First-principles data

Calculations on MnFe₂ in C2/m (-2.4% biaxial strain parallel to (010), zero out-of-plane strain) with MEAM (force field) yield a strain energy per atom of 14.43 meV/atom and a half-trace of the in-plane stress tensor (compression negative) of -8.512 GPa. Calculations on O1-NiO2 in P-3m1 (+1% biaxial strain in the (0001) plane) with DFT (LDA) yield a strain energy per atom of 2.636 meV/atom and a half-trace of the in-plane stress tensor (compression negative) of 4.691 GPa. Calculations on Janus SnSSe in P3m1 ((0001) plane strained biaxially by +1.2%) with PBE+D3(BJ) yield a strain energy per atom of 2.672 meV/atom and a half-trace of the in-plane stress tensor (compression negative) of 1.452 GPa. With PET-MAD-S 1.6 (machine-learned potential), we obtain for HfSiC2 in P3m1 (-1.5% biaxial strain in the (11-20) plane) a strain energy per atom of 6.904 meV/atom and a half-trace of the in-plane stress tensor (compression negative) of -5.675 GPa. With LAK, we obtain for CdO in F-43m (-1.5% biaxial strain in the (001) plane) a strain energy per atom of 1.588 meV/atom and a half-trace of the in-plane stress tensor (compression negative) of -0.901 GPa. Calculations on an ultrathin sheet of HfSnSeS₃ (εxx = +2%, other strain components zero, x ∥ shortest lattice vector) with DFT-PBEsol yield a strain energy per atom of 3.013 meV/atom and an in-plane uniaxial stress (+ tensile, − compressive) of 1.142 N/m. With MACE-MPA-0 (machine-learned potential), we obtain for Co₂PtNiSi₄ in Pm (sheared by +6.75% between the [100] and [010] axes) a strain energy per atom of 19.28 meV/atom and a shear stress τ of 7.065 GPa. With DFT-r2SCAN, we obtain for Ba3SrMo4O16 in P1 (-0.75% biaxial strain in the (010) plane) a strain energy per atom of 0.614 meV/atom and a half-trace of the in-plane stress tensor (compression negative) of -0.826 GPa.